interstitial Ti in amorphous Al2O3, q = 0 e, averaged over the simulation cells
functional: DD-PBE0 on r2SCAN geometries
remark: not checked against measurements; a learned potential made the glass; a lower path may be missing; charge or spin leaves the guest in some cells
barrier to migrate 10 Å from its lowest site: 3.06 eV

interstitial Ru in amorphous TiSi2O6, q = 0 e, averaged over the simulation cells
functional: r2SCAN
remark: not checked against measurements; a learned potential made the glass; an electronic state is unsure; charge or spin leaves the guest in some cells; a saddle is unconfirmed; a lower path may be missing
barrier to migrate 10 Å from its lowest site: 1.62 eV

an extra Ag atom in organosilicate glass (SiCOH) with one methyl group to each Si, charge 0, mean over cells
functional: r2SCAN
remark: not checked against measurements; the glass is a bond-switching model
barrier to migrate 10 Å from its lowest site: 0.42 eV

an extra Ni atom in amorphous HfAl2O5, charge +2, mean over cells
functional: PBEsol on r2SCAN geometries
remark: not checked against measurements; a learned potential made the glass; a lower path may be missing
barrier to migrate 10 Å from its lowest site: 2.02 eV

one additional Ge atom in an H-free amorphous SiOC network with 9% C, q = 0 e, averaged over the simulation cells
functional: HSE06 on r2SCAN geometries
remark: not checked against measurements; the glass is a bond-switching model
barrier to migrate 10 Å from its lowest site: 3.24 eV

interstitial Mg in amorphous Si4O5N2, q = 0 e, averaged over the simulation cells
functional: PBEsol on r2SCAN geometries
remark: not checked against measurements; a learned potential made the glass; a lower path may be missing
barrier to migrate 10 Å from its lowest site: 2.47 eV

interstitial Rh in amorphous AlN, q = 0 e, averaged over the simulation cells
functional: r2SCAN+rVV10 on r2SCAN geometries
remark: not checked against measurements; a learned potential made the glass
barrier to migrate 10 Å from its lowest site: 3.28 eV

extra Y atom in amorphous sp²-bonded BN, q = +1 e, averaged over the simulation cells
functional: HSE06 on r2SCAN geometries
remark: not checked against measurements; the glass is a bond-switching model; may be too low, as a lower state was found; a lower path may be missing; the glass settles at the lowest site, which raises the barrier
barrier to migrate 10 Å from its lowest site: 3.99 eV

interstitial Rh in amorphous SrTiO3, q = 0 e, averaged over the simulation cells
functional: r2SCAN+rVV10 on r2SCAN geometries
remark: not checked against measurements; a learned potential made the glass
barrier to migrate 10 Å from its lowest site: 1.45 eV

excess Ir atom dissolved in OSG (SiCOH) with 1 methyl : 3 Si, q = +1 e, averaged over the simulation cells
functional: HSE06 on r2SCAN geometries
remark: not checked against measurements; the glass is a bond-switching model; a saddle is unconfirmed; a lower path may be missing; an electronic state is unsure
barrier to migrate 10 Å from its lowest site: 4.19 eV

extra tantalum atom in fluorosilicate glass (SiOF) with F content of 7%, q = +1 e, averaged over the simulation cells
functional: r2SCAN+rVV10 on r2SCAN geometries
remark: not checked against measurements; the glass is a bond-switching model; a saddle is unconfirmed; a lower path may be missing; an electronic state is unsure
barrier to migrate 10 Å from its lowest site: 3.56 eV

interstitial Co in amorphous Ta2O5, q = 0 e, averaged over the simulation cells
functional: PBEsol on r2SCAN geometries
remark: not checked against measurements; a learned potential made the glass; charge or spin leaves the guest in some cells; an electronic state is unsure
barrier to migrate 10 Å from its lowest site: 1.00 eV